First-principles data

At the SevenNet-0 (machine-learned potential) level, Sc5Al3Ir4Co2Ni2 (Pm) (remark: doubtful) shows a ΔH_mix relative to Sc4Ir2CoNi (R-3m) and Al4Ir2CoNi (R-3m) of -15.46 meV atom⁻¹.